{"formula": "In6N3S2O", "sg": "C2/m", "xc": "GGA-PBEsol", "ΔE_f [eV/atom]": -0.12}
{"formula": "LaLu3O6", "sg": "Pmn2_1", "xc": "r2SCAN meta-GGA", "ΔE_f [eV/atom]": -3.70}